Within rVV10, AsGa2N3 (Imm2) (remark: doubtful: the gap is so narrow that the bands may be inverted) is found to have a CBM effective mass of 0.50 m_0.
AgGaSi (F$\bar{4}$3m) was studied in PBE (remark: without LO-TO splitting), where its highest optical phonon frequency at Γ equals 213 1/cm.